Simulation summary

formula; method; ideal work of separation [J/m^2]; shortest nearest-neighbor distance across the interface [Å]; V_CPD [eV]
I41md TaP(103) on P63/mmc C(0001); r2SCAN+rVV10; 0.378; 3.28; 0.658